Simulation summary

Q: What does hybrid DFT (HSE06) give for W substituting for Cu in delafossite CuAlO2 [R-3m] (1 in 16)?
A: The computed HOMO-LUMO gap is 1.417 eV, the total spin moment m_s of the cell is 5 μB and the max. atomic spin moment m_s is 3.013 μB.

Task: estimate the PBEsol+D3(BJ) result for RbNa2Au3Bi2 [R-3m].
Answer: computed HOMO-LUMO gap 0.000 eV

Q: What does hybrid DFT (HSE06) give for Nb3S5 [P1]?
A: The computed HOMO-LUMO gap is 0.000 eV.

Task: estimate the DSH result for a neutral N monovacancy (next to 3 Al and 1 In) in Al4In3N7 [Imm2] (supercell of 28 atoms).
Answer: computed HOMO-LUMO gap 0.000 eV

Task: estimate the DD-r²SCANH result for vanadium incorporated on the Sn sublattice in perovskite cadmium metastannate (on 1 of 8 sublattice sites).
Answer: computed HOMO-LUMO gap 3.160 eV, total spin moment m_s of the cell 1 μB and max. atomic spin moment m_s 0.886 μB

Task: estimate the hybrid DFT (HSE06) result for a neutral Sb vacancy in In4As3Sb [P-4m2] (32-atom cell).
Answer: computed HOMO-LUMO gap 0.000 eV

Task: estimate the r²SCANh result for Ag incorporated on the Hg sublattice in Zn2HgMg3Te6 [P3m1] (on 1 of 4 sublattice sites).
Answer: computed HOMO-LUMO gap 0.000 eV

Q: What does hybrid DFT (HSE06) give for Ge incorporated on the Ga sublattice (next to 3 N) in Al3Ga3N2P4 [Pm] (on 1 of 6 sublattice sites)?
A: The computed HOMO-LUMO gap is 0.000 eV.

Task: estimate the HSE12 result for Sn incorporated on the Li sublattice in lithia (Li2O) [Fm-3m] (dopant: Sn, 6.25%).
Answer: computed HOMO-LUMO gap 1.346 eV, total spin moment m_s of the cell 1 μB and max. atomic spin moment m_s 0.150 μB

Task: estimate the hybrid DFT (HSE06) result for RuAgKCl6 [P312].
Answer: computed HOMO-LUMO gap 1.449 eV and max. atomic spin moment m_s 1.515 μB

Task: estimate the AM05 result for Rb incorporated on the K sublattice (next to 4 K, 3 Mg and 4 Sn) in Sn2CdMgK4 [P-6m2] (on 1 of 16 sublattice sites).
Answer: computed HOMO-LUMO gap 0.000 eV

Task: estimate the r²SCAN+rVV10 result for a neutral As monovacancy (site 2 of 5) in Al3GaInAs5 [Cm] (supercell of 30 atoms).
Answer: computed HOMO-LUMO gap 0.000 eV

Q: What does DFT (LDA) give for a neutral Ge monovacancy (site 4 of 4) in SnSi2Ge3 [P-4m2] (supercell of 24 atoms)?
A: The computed HOMO-LUMO gap is 0.000 eV.

Q: What does DFT (r2SCAN) give for S incorporated on the O sublattice (next to 1 V) in V2CaO5 [Pmmn] (on 1 of 20 sublattice sites) (remark: not the ground state)?
A: The computed HOMO-LUMO gap is 0.655 eV.

Task: estimate the r²SCAN+rVV10 result for Mn incorporated on the Si sublattice (site 1 of 2) in α-silicon nitride (on 1 of 24 sublattice sites).
Answer: computed HOMO-LUMO gap 0.706 eV

Task: estimate the HISS result for a neutral Sr-on-Te antisite in SrGa2Se2Te2 [Cccm] (28-atom cell).
Answer: computed HOMO-LUMO gap 0.733 eV